L12 FeNi3 (space group Pm-3m, #221), Re_Ni, substituted fraction x = 1/24 | hybrid DFT (HSE06) (remark: doubtful: it includes the strain energy of another functional's geometry) | ΔE_sub 1.9 eV
AgCu3Rh3 (space group Cmcm, #63) | DFT (r2SCAN) | ρ 10.77 g/cm3 | nearest-neighbor distance averaged over all atoms 2.603 Å | a 3.813 Å | b-axis lattice constant 25.75 Å | c-axis lattice parameter 3.813 Å | average distance from Cu to its 12 nearest neighbors 2.654 Å
BaPd2SbSn (space group P21/m, #11) | BEEF-vdW (remark: doubtful) | electronic DOS in a window of about ±0.2 eV centered on the Fermi energy 0.490 states/eV per atom
BaNiSnGe2 (space group I4mm), (100) surface, 6.9 Å film | DFT (PBEsol) | electronic DOS in a window of about ±0.2 eV centered on the Fermi energy 0.600 states/eV per atom